Calculated properties

When a neutral Zn vacancy defect in CaZn$_2$P$_2$ in P-1, no. 2 (+1.5% biaxial strain in the (10-10) plane, 30-atom supercell) is calculated with DFT-PBEsol, the avg. 1NN radial relaxation around the defect (+ outward, − inward) is 0.009 angstrom and the maximum atomic displacement in the host lattice is 0.156 angstrom.
We ran PBE+D3(BJ) on a neutral Pt-on-S antisite in PtSTe in P3m1 (27-atom cell) and found that its avg. 1NN radial relaxation around the defect (+ outward, − inward) is 0.048 angstrom and its maximum atomic displacement in the host lattice is 0.181 angstrom.
We ran DFT-r2SCAN on a neutral P vacancy defect (site 4 of 4) in Hf$_3$Si$_3$P$_8$ in C2, no. 5 (simulation box of 28 atoms) and found that its avg. 1NN radial relaxation around the defect (+ outward, − inward) is 0.123 angstrom and its maximum atomic displacement in the host lattice is 0.299 angstrom.
We ran DFT-r2SCAN on a neutral W vacancy in TaWC in P3m1 (27-atom cell) and found that its avg. 1NN radial relaxation around the defect (+ outward, − inward) is 0.071 angstrom and its maximum atomic displacement in the host lattice is 0.097 angstrom.
When a neutral S-on-Ge antisite defect in SnGeS$_3$Se in C2/m, no. 12 (simulation box of 24 atoms) is calculated with DFT (LDA), the avg. 1NN radial relaxation around the defect (+ outward, − inward) is 0.003 angstrom and the maximum atomic displacement in the host lattice is 0.044 angstrom.
When a neutral Zr vacancy in Co2ZrSi2 in I4/mmm (25-atom cell) is calculated with DFT-PBEsol, the avg. 1NN radial relaxation around the defect (+ outward, − inward) is -0.002 angstrom and the maximum atomic displacement in the host lattice is 0.064 angstrom.
When a neutral Se vacancy (next to 3 W) in NbWSe4 in P-6m2 (24-atom cell) is calculated with rVV10, the avg. 1NN radial relaxation around the defect (+ outward, − inward) is -0.074 angstrom and the maximum atomic displacement in the host lattice is 0.086 angstrom.
We ran DFT-PBEsol on a neutral Na vacancy defect in Na$_2$FBr in R-3m, no. 166 (simulation box of 52 atoms) and found that its avg. 1NN radial relaxation around the defect (+ outward, − inward) is 0.314 angstrom and its maximum atomic displacement in the host lattice is 0.328 angstrom.
We ran DFT-r2SCAN on a neutral C vacancy defect in HfZr$_2$CN$_2$ in P3m1, no. 156 (simulation box of 24 atoms) and found that its avg. 1NN radial relaxation around the defect (+ outward, − inward) is 0.060 angstrom and its maximum atomic displacement in the host lattice is 0.063 angstrom.
We ran DFT-PBE on a neutral Ti vacancy defect (site 1 of 2) in HfZrTi$_2$O$_8$ in Cmm2, no. 35 (simulation box of 24 atoms) and found that its avg. 1NN radial relaxation around the defect (+ outward, − inward) is 0.165 angstrom and its maximum atomic displacement in the host lattice is 1.003 angstrom.
When a neutral Sr vacancy defect in SrCaCu$_2$O$_4$ in I4/mmm, no. 139 (simulation box of 32 atoms) is calculated with DFT-PBE, the avg. 1NN radial relaxation around the defect (+ outward, − inward) is 0.077 angstrom and the maximum atomic displacement in the host lattice is 0.254 angstrom.
When a neutral Sn vacancy defect (site 2 of 2) in SnGe$_3$ in P3m1, no. 156 (simulation box of 32 atoms) is calculated with DFT-r2SCAN, the avg. 1NN radial relaxation around the defect (+ outward, − inward) is -0.507 angstrom and the maximum atomic displacement in the host lattice is 0.575 angstrom.